With r2SCAN, we obtain for substitutional N on the C site (N$_{C}$) in Zr$_6$InC (R-3) (1 in 4) a DOS within ~0.4 eV of E$_F$ of 0.883 states/eV per atom.

Calculations on Co$_2$HfSi$_2$ (I4/mmm) with r2SCAN+rVV10+SOC yield a DOS within ~0.4 eV of E$_F$ of 0.467 states/eV per atom.

Calculations on substitutional Zr on the Pt site (Zr$_{Pt}$) in Cu3Au-type CrPt$_3$ (1 in 24) with HSE06 yield a DOS within ~0.4 eV of E$_F$ of 0.560 states/eV per atom, a spin polarization P close to the Fermi level of 20.04 % and a maximum site-projected spin moment of 3.470 μ_B.

With LDA, we obtain for Ti$_2$Fe$_2$CoIrIn$_2$ (P-4m2) a DOS within ~0.4 eV of E$_F$ of 0.535 states/eV per atom.

With vdW-DF3-opt1, we obtain for Y$_6$Si$_2$PTe$_3$ (C2/m) a DOS within ~0.4 eV of E$_F$ of 0.257 states/eV per atom.

With PBEsol, we obtain for TaNbSn (I4mm) a DOS within ~0.4 eV of E$_F$ of 0.527 states/eV per atom.

With r2SCAN+SOC, we obtain for substitutional Cd on the Ca site (Cd$_{Ca}$) in Ca$_2$MgPd$_3$Sb$_4$ (P-4m2) (1 in 8) a DOS within ~0.4 eV of E$_F$ of 0.347 states/eV per atom.

With r2SCAN+rVV10, we obtain for Ni$_9$AlGe$_2$ (P4/mmm) a DOS within ~0.4 eV of E$_F$ of 0.597 states/eV per atom, a spin polarization P close to the Fermi level of -32.30 % and a maximum site-projected spin moment of 0.340 μ_B.

With optB88-vdW, we obtain for substitutional Zn on the Al site (Zn$_{Al}$) (site 3 of 3) in Cu$_4$Al$_3$ (R3m) (8.33% Zn) a DOS within ~0.4 eV of E$_F$ of 0.291 states/eV per atom.

With PBEsol, we obtain for substitutional Sb on the Ca site (Sb$_{Ca}$) in Ca$_6$TaO$_8$ (Fm-3m) (8.33% Sb) a DOS within ~0.4 eV of E$_F$ of 0.073 states/eV per atom.

Calculations on TiTaGe (I4/mmm) with LDA yield a DOS within ~0.4 eV of E$_F$ of 0.638 states/eV per atom.

With HSE06, we obtain for substitutional Cd on the Au site (Cd$_{Au}$) in NiAu$_4$Cu$_2$ (I4/mmm) (25% Cd) a DOS within ~0.4 eV of E$_F$ of 0.291 states/eV per atom.

Calculations on Hf$_3$ZrIn$_3$ (P6$_3$/m) with PBEsol yield a DOS within ~0.4 eV of E$_F$ of 0.721 states/eV per atom, an arithmetic mean of the Voigt and Reuss shear moduli of 39.04 GPa, an isotropic Young's modulus in the Voigt–Reuss–Hill (VRH) scheme of 104.2 GPa, a C$_{11}$ of 161.8 GPa, a C$_{12}$ of 66.43 GPa and a C$_{13}$ of 83.09 GPa.

Calculations on substitutional Pd on the Pt site (Pd$_{Pt}$) (next to 4 Co and 8 Fe) in Fe$_4$CoPt$_3$ (C2/m) (1 in 12) with PBEsol yield a DOS within ~0.4 eV of E$_F$ of 0.936 states/eV per atom, a spin polarization P close to the Fermi level of -33.05 %, a total magnetic moment per cell of 54.5 μ_B and a maximum site-projected spin moment of 2.812 μ_B.

Calculations on BaAu$_3$Si (R3) with HSE06 yield a DOS within ~0.4 eV of E$_F$ of 0.301 states/eV per atom.

Calculations on Ta substituting for Sn in IrSn (P-3m1) (1 in 18) with HSEsol yield a DOS within ~0.4 eV of E$_F$ of 0.278 states/eV per atom.

With r2SCAN+rVV10, we obtain for substitutional Au on the Pt site (Au$_{Pt}$) (next to 5 Al and 7 Pt) in Pt$_5$Al$_3$ (Pbam) (1 in 20) a DOS within ~0.4 eV of E$_F$ of 0.295 states/eV per atom.

Calculations on Ru3Al2Ge (P2/m) with r2SCAN yield a DOS within ~0.4 eV of E$_F$ of 0.549 states/eV per atom.

With r2SCAN+rVV10, we obtain for a neutral Ag monovacancy (V$_{Ag}$) (9-fold site) in Ca$_3$Ag$_4$Al$_7$ (P-1) (28-atom cell) a DOS within ~0.4 eV of E$_F$ of 0.348 states/eV per atom.

With r2SCAN, we obtain for WTi$_2$IrO$_8$ (Cmm2) a DOS within ~0.4 eV of E$_F$ of 0.212 states/eV per atom.

Calculations on Y$_5$Fe$_2$ (C2/c) with PBEsol yield a DOS within ~0.4 eV of E$_F$ of 1.050 states/eV per atom.

With PBEsol, we obtain for substitutional As on the Te site (As$_{Te}$) (site 4 of 4) in a sheet of ordered Zr$_{0.5}$Ti$_{0.5}$SeTe (1 in 12) a DOS within ~0.4 eV of E$_F$ of 0.349 states/eV per atom.

Calculations on a neutral In monovacancy (V$_{In}$) in ZrCu$_9$In$_2$ (R-3m) (36-atom cell) with r2SCAN+SOC yield a DOS within ~0.4 eV of E$_F$ of 0.439 states/eV per atom.

With r2SCAN, we obtain for substitutional Zn on the Ag site (Zn$_{Ag}$) (next to 4 Ag and 8 Au) in Au$_2$Ag$_3$ (I4/mmm) (1 in 15) a DOS within ~0.4 eV of E$_F$ of 0.241 states/eV per atom.

With HSE06, we obtain for PdZn$_5$ (Amm2) a DOS within ~0.4 eV of E$_F$ of 0.227 states/eV per atom.

Calculations on CoNi3GeSi3 (Pmm2) with PBEsol yield a DOS within ~0.4 eV of E$_F$ of 0.247 states/eV per atom.

Calculations on neutral interstitial B (B$_{i}$) in Ta$_4$CuTe$_4$Se$_4$ (I-4m2) (26-atom cell) with PBEsol yield a DOS within ~0.4 eV of E$_F$ of 0.411 states/eV per atom.

Calculations on V$_2$MoIr (Fm-3m) with BLYP yield a DOS within ~0.4 eV of E$_F$ of 1.244 states/eV per atom.

With optB88-vdW, we obtain for substitutional Zn on the Hg site (Zn$_{Hg}$) in HgGeSe (P3m1) (1 in 9) a DOS within ~0.4 eV of E$_F$ of 0.192 states/eV per atom.

Calculations on Cd substituting for Mg in Mg2Pd3Sn3 (P63/mcm) (1 in 8) with PBEsol yield a DOS within ~0.4 eV of E$_F$ of 0.331 states/eV per atom.

Calculations on neutral interstitial N (N$_{i}$) in HfCrAl$_4$ (Pmma) (24-atom cell) with rev-vdW-DF2 yield a DOS within ~0.4 eV of E$_F$ of 0.531 states/eV per atom, a spin polarization P close to the Fermi level of -7.61 %, a total magnetic moment per cell of 3.74 μ_B and a maximum site-projected spin moment of 0.984 μ_B.

Calculations on Cu3Au-type Ni$_3$In with LDA yield a DOS within ~0.4 eV of E$_F$ of 1.278 states/eV per atom, a spin polarization P close to the Fermi level of -20.99 % and a maximum site-projected spin moment of 0.190 μ_B.